Simulation summary

nickel monoaluminide (NiAl) (R-3m), in the unit cell of PtAl by LDA -> N(E) within ~0.2 eV of E<sub>F</sub> 0.449 states/eV per atom, average band velocity magnitude at E<sub>F</sub> 5.947 10⁵ m/s, maximum local spin moment 0.000 μB
NaW2O4 (Fd-3m), at 3 GPa by PBEsol -> unit-cell parameter a 8.662 Å, calculated density 9.294 g/cm³, average distance from each atom to its closest neighbor 2.041 Å, average distance from the Na site to its 4 nearest neighbors 2.025 Å
Lu<sub>2</sub>Mn<sub>3</sub>Co<sub>4</sub> (R-3m) by PBE -> unit-cell parameter a 4.890 Å, unit-cell parameter c 36.41 Å
Li6O2ClBr (P4/mmm) by r2SCAN (remark: doubtful) -> orientationally averaged effective hole mass (harmonic average) 1.184 m_0
ordered Sc<sub>0.5</sub>In<sub>0.5</sub>N (P4/nmm) by r2SCAN -> orientationally averaged effective hole mass (harmonic average) 0.517 m_0
RbScMnF<sub>6</sub> (Imma) by PBE+U -> net spin moment 0.00 Bohr magnetons per atom
W7Mo (P-4m2), -1.5% uniaxial strain along [110] by r2SCAN -> unit-cell parameter a 5.047 Å, unit-cell parameter c 5.052 Å, calculated density 17.85 g/cm³, average distance from each atom to its closest neighbor 2.591 Å, distance from tungsten to the closest atom in its first coordination shell 2.523 Å, largest W–ligand distance in the first coordination shell 3.116 Å
IrCu (Cmmm) by PBEsol -> volume 13.2 A^3/atom